DFT results

Task: estimate the r2SCAN+rVV10 result for hole self-trapping in monoclinic silicon monoarsenide (remark: no self-trapped carrier was found).
Answer: self-trapping energy EST 0.00 eV

Task: estimate the r2SCAN+rVV10 result for ReRbH2Cl8 in P-1.
Answer: shortest H–Cl distance 1.30 Å, shortest Re–Cl distance 2.30 Å and shortest Rb–Cl distance 3.27 Å